First-principles data

At the rev-vdW-DF2//r²SCAN+rVV10 level, the reaction Hf(NMe2)4 → Hf(NMe2)3* + NMe2* (Hf(NMe2)4 = tetrakis(dimethylamido)hafnium) at a full inhibitor layer of ethanethiol (bound by EtSH → C2H5S* + ½ H2; 6.3 per nm²) on clean Ru(0001) (1.57 nm² periodic slab model) (remark: not checked against measurements; a structure isn't fully relaxed; from a constrained structure, not a true saddle) shows an energy of the transition state with respect to the separated reactants of 4.39 eV, an ETS − EIS, with the adsorbed state as initial state (IS) of 4.88 eV and a ΔE‡ shift of the TS level by the inhibitor (inhibited − uninhibited, best site on each) of 6.95 eV.

At the rev-vdW-DF2//r²SCAN+rVV10 level, the reaction O-H* + Ru(tmm)(CO)3 → O-Ru(CO)3(tmm·H)* (Ru(tmm)(CO)3 = tricarbonyl(trimethylenemethane)ruthenium) at a full inhibitor layer of (dimethylamino)trimethylsilane (bound by SiMe3(NMe2) + H* → SiC3H9* + C2H7N; 2.8 per nm²), less one molecule per cell, on Cu2O(100) with 5.6 bridging OH per nm² (a model of copper's native oxide) (1.43 nm² cell) (remark: not checked against measurements) shows an energy of the transition state with respect to the separated reactants of 0.79 eV, an ETS − EIS, with the adsorbed state as initial state (IS) of 1.37 eV, a ΔE‡ shift of the TS level by the inhibitor (inhibited − uninhibited, best site on each) of 0.39 eV and a final-state energy with products adsorbed, relative to reactants at infinite separation of 0.35 eV.

According to r²SCAN+rVV10, the reaction [C2H3O2]* + Mo(MeCp)(CO)2(NO) → [C2H3O2]Mo(MeCp)(CO)(NO)* + CO (Mo(MeCp)(CO)2(NO) = dicarbonyl(methylcyclopentadienyl)(nitrosyl)molybdenum) at a full inhibitor layer of acetic acid (bound by AcOH → C2H3O2* + ½ H2; 7.4 per nm²), less one molecule per cell, on clean W(110) (1.48 nm² periodic slab model) (remark: not checked against measurements; an unconfirmed saddle) has an energy of the transition state with respect to the separated reactants of 1.79 eV and an ETS − EIS, with the adsorbed state as initial state (IS) of 2.28 eV.

According to ωB97M-V//r²SCAN+rVV10, the reaction [C2F3O2]* + Ru(EtCp)2 → EtCp* + [C2F3O2]Ru(EtCp) (Ru(EtCp)2 = bis(ethylcyclopentadienyl)ruthenium) at a full inhibitor layer of CF3COOH (bound by CF3COOH + OH* → C2O2F3* + H2O; 3.4 per nm²), less one molecule per cell, on amorphous SiO2 film surface with an areal OH density of 4.1/nm² (1.45 nm² periodic slab model) (remark: not checked against measurements; a higher saddle may lie on the way; from a constrained structure, not a true saddle; one patch of a glass that a learned potential made; the slab has a lower form) has an energy of the transition state with respect to the separated reactants of 1.74 eV and an ETS − EIS, with the adsorbed state as initial state (IS) of 2.67 eV.

According to HSE06-D3(BJ)//r²SCAN+rVV10, the reaction [C5H7O2]* + Ru(tmm)(CO)3 → [C5H7O2]Ru(tmm)(CO)2* + CO (Ru(tmm)(CO)3 = tricarbonyl(trimethylenemethane)ruthenium) at a full inhibitor layer of acetylacetone (enol) (bound by Hacac + OH* → C5H7O2* + H2O; 3.6 per nm²), less one molecule per cell, on amorphous Al2O3 film surface with an areal OH density of 7.2/nm² (1.11 nm² periodic slab model) (remark: not checked against measurements; an unconfirmed saddle; one patch of a glass that a learned potential made; the slab has a lower form) has an energy of the transition state with respect to the separated reactants of 1.47 eV and an ETS − EIS, with the adsorbed state as initial state (IS) of 1.94 eV.

At the r²SCAN on r²SCAN+rVV10 geometries level, the reaction Si-C + HF → Si-F + H-C of one molecule with one Si-C bond in carbon-bridged OSG (SiCOH) with bridging CH2:O = 1:3 (model Si32C16O48H32) (for one 1.85 Å Si–C bond selected for low transition-state energy, attacked Si coordinated by 2 O and 2 C, leaving C by 2 H and 2 Si, at 107°, 108° and 120° to the breaking bond) (remark: barely checked against measurements; the glass is a bond-switching model; probably about 0.2 eV too low, to judge by coupled cluster on molecules) shows an energy of the activated complex relative to the free gas and the bare glass of 1.19 eV and an activation energy Ea from the lowest-energy pre-reaction state at the bond of 1.60 eV.

At the optB88-vdW//r²SCAN+rVV10 level, the reaction O-[C5H13O2Si]* + Ru(EtCp)2 → O-Ru(EtCp)* + [C5H13O2Si]EtCp* (Ru(EtCp)2 = bis(ethylcyclopentadienyl)ruthenium) at a full inhibitor layer of trimethoxy(propyl)silane (bound by Si(nPr)(OMe)3 + H* → SiC5H13O2* + CH4O; 2.3 per nm²), less one molecule per cell, on hydroxylated m-ZrO2(-111) with 4.5 × 10¹⁴ bridging OH/cm² (1.33 nm² periodic slab model) (remark: not checked against measurements) shows an energy of the transition state with respect to the separated reactants of 2.36 eV, an ETS − EIS, with the adsorbed state as initial state (IS) of 3.81 eV and a final-state energy with products adsorbed, relative to reactants at infinite separation of 2.21 eV.

At the rev-vdW-DF2//r²SCAN+rVV10 level, the reaction N-H* + HfCp(NMe2)3 → N-Hf(C5H5)(NMe2)2* + HNMe2 (HfCp(NMe2)3 = (cyclopentadienyl)tris(dimethylamido)hafnium) at a full inhibitor layer of 1,2,4-triazole (bound by triazole + NH2* → C2H2N3* + NH3; 3.4 per nm²) on amorphous Si3N4 with 4.3 NH2 and 4.3 NH per nm² (1.16 nm² cell) (remark: not checked against measurements; an unconfirmed saddle; its edge-sharing tetrahedra may be unusually reactive; one patch of a glass that a learned potential made; the slab has a lower form) shows an energy of the transition state with respect to the separated reactants of -0.06 eV, an ETS − EIS, with the adsorbed state as initial state (IS) of 0.68 eV and a ΔE‡ shift of the TS level by the inhibitor (inhibited − uninhibited, best site on each) of 0.24 eV.

According to r²SCAN+rVV10, the reaction RuO4 → RuO4* (between the inhibitors) at a full inhibitor layer of benzenethiol (bound by PhSH → C6H5S* + ½ H2; 5.4 per nm²), less one molecule per cell, on bare Cu(111) (1.48 nm² cell) (remark: not checked against measurements; the inhibitors move aside, over an unknown barrier; the top may be a constrained point on the way into the layer) has an energy of the transition state with respect to the separated reactants of -0.26 eV.

According to rev-vdW-DF2//r²SCAN+rVV10, the reaction Mo(NtBu)2(NMe2)2 → Mo(NtBu)2(NMe2)* + NMe2* (Mo(NtBu)2(NMe2)2 = bis(tert-butylimido)bis(dimethylamido)molybdenum) at a full inhibitor layer of butanal (bound by butanal → C4H7O* + ½ H2; 5.6 per nm²) on bare TiN(100) slab (1.78 nm² periodic slab model) (remark: not checked against measurements; from a constrained structure, not a true saddle; the inhibitors move aside, over an unknown barrier) has an energy of the transition state with respect to the separated reactants of 4.30 eV and a ΔE‡ shift of the TS level by the inhibitor (inhibited − uninhibited, best site on each) of 6.48 eV.

According to optB88-vdW//r²SCAN+rVV10, the reaction HfCl4 → HfCl3* + Cl* at a full inhibitor layer of acetic acid (bound by AcOH → C2H3O2* + H*; 3.2 per nm²) on bare C54-TiSi2(001) (1.57 nm² cell) (remark: not checked against measurements; from a constrained structure, not a true saddle; the slab has a lower form) has an energy of the transition state with respect to the separated reactants of -1.20 eV, an ETS − EIS, with the adsorbed state as initial state (IS) of 0.46 eV and a ΔE‡ shift of the TS level by the inhibitor (inhibited − uninhibited, best site on each) of 2.01 eV.

According to rev-vdW-DF2 on r²SCAN+rVV10 geometries, the reaction Si-H + H2O → Si-OH + H2 of one molecule with one Si-H bond in a-SiN:H with 20 at.% H (Si44N62H26 model) (cleavage of one 1.48 Å bond chosen for a low-lying product, between an attacked Si bonded to 1 H and 3 N and a leaving H bonded to 1 Si) (remark: barely checked against measurements; the glass is a bond-switching model; probably about 0.2 eV too low, to judge by coupled cluster on molecules) has an energy of the activated complex relative to the free gas and the bare glass of 1.20 eV and an activation energy Ea from the lowest-energy pre-reaction state at the bond of 1.85 eV.

According to rev-vdW-DF2 on r²SCAN+rVV10 geometries, the reaction Si-Si + H2O → Si-OH + H-Si of one molecule with one Si-Si bond in silicon-rich hydrogenated amorphous silicon nitride (SiN:H) with 13% H (modelled as Si52N56H16) (at one 2.58 Å bond picked as typical, with the attacked Si bonded to 3 N and 1 Si, and the leaving Si to 3 N and 1 Si at angles of 100°, 117° and 123° to the bond) (remark: barely checked against measurements; the glass is a bond-switching model; other bonds change too; probably about 0.2 eV too low, to judge by coupled cluster on molecules; the highest of 2 saddles) has an energy of the activated complex relative to the free gas and the bare glass of 1.64 eV and an activation energy Ea from the lowest-energy pre-reaction state at the bond of 1.37 eV.

According to PBE0-D3(BJ) on r²SCAN+rVV10 geometries, the reaction B-C + H2 → B-H + H-C of one molecule with one B-C bond in amorphous SiBCN with 8% H (modelled as Si28B24N54C8H10) (at one 1.57 Å bond picked as typical, with the attacked B bonded to 2 N and 1 C, and the leaving C to 2 B and 2 Si at angles of 108°, 113° and 114° to the bond) (remark: barely checked against measurements; the glass is a bond-switching model; other bonds change too; this glass's gap and easiest reactions may be those of defects; probably about 0.2 eV too low, to judge by coupled cluster on molecules) has an energy of the activated complex relative to the free gas and the bare glass of 1.84 eV and an activation energy Ea from the lowest-energy pre-reaction state at the bond of 1.56 eV.

At the HSE06-D3(BJ)//r²SCAN+rVV10 level, the reaction SiH3CH3(g) → SiH2CH3* + H* (dissociative adsorption) at the two atoms of the upper terrace's last dimer (bare Si and bare Si) on clean Si(001)-2×1 with rebonded SB steps (4.73 nm² cell) (remark: r2SCAN+rVV10 missed its lab check on barriers; the steps were kept buckled, though a level form with spins is lower in some methods) shows an ETS − E(separated reactants) of -0.33 eV and a barrier for the reverse reaction of 1.97 eV.

According to r²SCAN on r²SCAN+rVV10 geometries, the reaction Si-O + HCl → Si-Cl + H-O of one molecule with one Si-O bond in Si2N2O glass (attack at the Si of one SiO3N1 unit, 1.63 Å bond picked for low saddle-point energy, leaving O shared by 2 Si with a bridging angle of 122°) (remark: barely checked against measurements; a learned potential made the glass; probably about 0.2 eV too low, to judge by coupled cluster on molecules; the attacked bond doesn't fully break) has an energy of the activated complex relative to the free gas and the bare glass of 1.17 eV and an activation energy Ea from the lowest-energy pre-reaction state at the bond of 0.86 eV.